crystal, space group, theory, result, experiment
Mg2MoO4, P4122, r2SCAN+U, bulk-to-shear modulus ratio 2.30; longitudinal wave velocity 7.37 km/s; transverse wave speed cT 3.86 km/s; mean sound velocity vm 4.32 km/s; θD 574 K; minimum lattice thermal conductivity 1.7 W/mK, -
Zn2Fe3CrO8, R-3m, r2SCAN+U, shear modulus 75.6 GPa; E 200 GPa; Poisson's ratio ν 0.32; density 5.33 g/cm^3; bulk modulus 188 GPa; elastic anisotropy (universal index) 0.34, -
quadruple perovskite Cu3Mn4ThO12, -, r2SCAN+U, ratio of absorption cross-section to particle volume for a small sphere suspended in water at wavelengths of 400 to 700 nm 9.6 μm²/μm³; ratio of absorption cross-section to particle volume for a small sphere suspended in water at wavelengths of 700 to 1350 nm 13 μm²/μm³, -
C16H12BrFO2S, P-1, r2SCAN+rVV10 shifted to the HSE06 gap, zero-frequency electronic refractive index 1.80; ε_inf 3.22; real refractive index (589 nm) 1.84; optical birefringence (λ → ∞) 0.235; birefringence Δn at 589 nm 0.264; Abbe number 23, -
K2NaNpCl6, P21/c, r2SCAN+U, K 3p orbital occupancy per atom 6.0; occupied K 3p band centre relative to the VBM -13.31 eV; Np 6d orbital occupancy per atom 1.7; Np 5f orbital occupancy per atom 4.2; occupied Np 5f band centre relative to the VBM -0.27 eV; Cl 3p orbital occupancy per atom 5.6, -
YHfNi10, Pmmm, r2SCAN, yttrium 4d density of states at the Fermi energy per eV per yttrium atom 0.29; hafnium 5d density of states at the Fermi energy per eV per hafnium atom 0.44; nickel 3d density of states at the Fermi energy per eV per nickel atom 0.67, -
CsCdInBr4, P21/m, r2SCAN+rVV10, energy above the convex hull 52 meV/atom; atomisation energy per atom 2.76 eV atom⁻¹; density 4.54 g/cm^3, -
Sc2Pd3Ag3, P63/mmc, r2SCAN, R(450 nm) 55 %; R(550 nm) 59 %; R(633 nm) 57 %; R(650 nm) 57 %, -
Np2H2Br3Cl, P3m1, HSE06, computed energy band gap 2.96 eV, -
bismuth sulfide bromide (BiSBr), Pnma, r2SCAN + SOC, r2SCAN Eg w/ SOC 1.52 eV, optical gap 1.96 eV (optical absorption)
Cs2HgTl2Te2, C2/m, r2SCAN+rVV10, conduction-band effective mass at 5° from the a axis 0.39 m₀; conduction-band effective mass along b 0.43 m₀; electron effective mass at 5° from the normal to the ab plane 0.87 m₀, -
CaZnSn, P63mc, r2SCAN, mean net atomic charge of Ca from Bader analysis 1.35 e; mean net atomic charge of Zn from Bader analysis -0.30 e; mean net atomic charge of Sn from Bader analysis -1.05 e, -